Formula	System	Method	Remark	Result
InGaZnO4 with an amorphous structure	O atom (bonded to 3 Ga; 3.67 Å from the defect) at an O vacancy holding one H (charge +1; as H on metal; the missing O was bonded to 1 In and 2 Ga; nearest metals Ga at 1.9 Å, Ga at 2.1 Å, In at 2.3 Å, Zn at 2.8 Å and Zn at 3.1 Å)	LAK on r2SCAN geometries	such values missed their lab check; a learned potential made the glass; includes a lasting rearrangement of the glass	nuclear quadrupole coupling constant C_Q of ¹⁷O 4.83 MHz
adsorbed SiCl2 on alpha-cristobalite SiO2(101), 4.9 single SiOH/nm²	0.61 intact molecules per nm²	r2SCAN+rVV10	at best metastable, as a reacted form is lower in r2SCAN+rVV10	slab deformation energy 0.29 eV; adsorbate contribution to the deformation energy 0.09 eV; interaction energy of adsorbate and substrate frozen in their adsorbed geometries -1.25 eV; non-local dispersion part of the adsorption energy -0.21 eV; change in vibrational zero-point energy (ZPE) due to adsorption 0.03 eV; ω_max of the adsorbate (harmonic) 447 cm^-1